## AlGa3N2P2 (space group Cm), +0.75% axial strain in the [010] direction
B1WC results
computed E_g: 1.02 eV

## BiLiK2 (space group Cmcm)
HSE06 results
computed E_g: 0.80 eV